At the AM05 level, a neutral Al-site vacancy (V_Al) in theta-CuAl2 [I4/mcm, No. 140] (aluminum-rich, 24 atoms/cell) (remark: doubtful: it includes the strain energy of another functional's geometry) shows a formation energy of 1.69 eV.
According to GGA-PBEsol, a neutral H interstitial in LiCoSO4F [P-1] (32-atom cell, from the pure elements) has a formation energy of 0.45 eV.
According to HSE06, a neutral Ni-site vacancy (V_Ni) in Ni4ZrP2 [P4_2/mnm, No. 136] (28-atom host supercell, chemical potentials taken from the elemental phases) (remark: doubtful: it includes the strain energy of another functional's geometry) has a formation energy of 1.20 eV.
At the r2SCAN+D4 level, a neutral Zn interstitial (Zn_i) in ZnTe [P-3m1, No. 164] (zinc-rich, 36 atoms/cell) (remark: doubtful) shows a formation energy of 1.70 eV.
According to GGA-PBEsol, a neutral Al-site vacancy (V_Al) (next to 8 Ag and 4 Al) in Al3CuAg4 [P2/m, No. 10] (32-atom host supercell, chemical potentials taken from the elemental phases) has a formation energy of 0.55 eV.
According to r2SCAN+D3(BJ), a neutral S vacancy (site 5 of 5) in Ti3S5Te [P3m1] (36-atom cell, from the pure elements) has a formation energy of 3.21 eV.
At the r²SCAN level, a neutral Pd-site vacancy (V_Pd) in CuNi2PdSc4 [R-3m, No. 166] (32-atom host supercell, chemical potentials taken from the elemental phases) shows a formation energy of 2.24 eV.
At the LDA level, a neutral Te interstitial in Hg2Zn3Te5 [Cm] (30-atom cell, from the pure elements) (remark: doubtful: it includes the strain energy of another functional's geometry) shows a formation energy of 1.53 eV.
According to r²SCAN, a neutral Zn-site vacancy (V_Zn) (site 3 of 4) in Zn11Sr3 [C2/m, No. 12] (strontium-rich, 28 atoms/cell) has a formation energy of 0.41 eV.
According to GGA-PBEsol, neutral interstitial H (H_i) in ZnCa [Cmcm, No. 63] (calcium-rich, 24 atoms/cell) has a formation energy of -0.42 eV.
According to PET-OMat-S (machine-learned potential), a neutral Fe antisite on the vanadium site (Fe_V) in GaFeV3Se8 [R3m, No. 160] (26-atom host supercell, chemical potentials taken from the elemental phases) has a formation energy of 1.36 eV.
According to r2SCAN+SOC, a neutral Nb-site vacancy (v_Nb) (site 1 of 5) in SnVNb14 [P4/mmm, No. 123] (32-atom host supercell, chemical potentials taken from the elemental phases) has a formation energy of 2.37 eV.
At the GGA-PBEsol level, a neutral O-site vacancy (V_O) (site 1 of 3) in Al4SrBaO8 [Imm2, No. 44] (28-atom host supercell, chemical potentials taken from the elemental phases) shows a formation energy of 6.10 eV.
According to optB88-vdW, a neutral Nb vacancy in Ti2NbB4 [Immm] (35-atom cell, from the pure elements) (remark: doubtful: it includes the strain energy of another functional's geometry) has a formation energy of 4.84 eV.
According to SOGGA, a neutral K interstitial (K_i) in W2LuKO8 [C2/c, No. 15] (24-atom host supercell, chemical potentials taken from the elemental phases) (remark: doubtful: it includes the strain energy of another functional's geometry) has a formation energy of 2.05 eV.
At the mBEEF level, a neutral Nb interstitial (Nb_i) in NbTaTi2C3 [R3m, No. 160] (28-atom host supercell, chemical potentials taken from the elemental phases) (remark: doubtful: it includes the strain energy of another functional's geometry) shows a formation energy of 5.05 eV.
According to GGA-PBEsol, a neutral Si-on-Mn antisite (site 1 of 3) in Mn5Co6Si [Immm] (24-atom cell, from the pure elements) has a formation energy of -1.54 eV.
At the HSE06 level, a neutral Al antisite on the Ti site (Al_Ti) (15-fold site) in AlTi3O [Cmcm, No. 63] (30-atom host supercell, chemical potentials taken from the elemental phases) (remark: doubtful: it includes the strain energy of another functional's geometry) shows a formation energy of 1.15 eV.
According to MACE-MPA-0 (machine-learned potential), a neutral Cd-site vacancy (V_Cd) (site 2 of 3) in Hg3Cd3Se2Te4 [P1, No. 1] (24-atom host supercell, chemical potentials taken from the elemental phases) has a formation energy of 1.53 eV.
At the LDA level, a neutral Rh vacancy in half-Heusler HfRhAs [F-43m] (24-atom cell, from the pure elements) (remark: doubtful: it includes the strain energy of another functional's geometry) shows a formation energy of 2.88 eV.
At the mBEEF level, neutral interstitial O (O_i) in Rh6Hf2C [Fm-3m, No. 225] (36-atom host supercell, chemical potentials taken from the elemental phases) (remark: doubtful: it includes the strain energy of another functional's geometry) shows a formation energy of 0.25 eV.
According to HSE06, a neutral Ti-site vacancy (V_Ti) in Ti2FeO5 [P-1, No. 2] (32-atom host supercell, chemical potentials taken from the elemental phases) (remark: doubtful: two programs disagree under PBEsol) has a formation energy of 7.20 eV.
According to HSE06, a neutral Hg-site vacancy (V_Hg) in HgCdBe2Te4 [I-4, No. 82] (40-atom host supercell, chemical potentials taken from the elemental phases) (remark: doubtful: it includes the strain energy of another functional's geometry) has a formation energy of 2.54 eV.
At the MS2 level, a neutral O-site vacancy (V_O) in scheelite-type CaSeO4 (24-atom host supercell, chemical potentials taken from the elemental phases) (remark: doubtful: it includes the strain energy of another functional's geometry) shows a formation energy of 1.24 eV.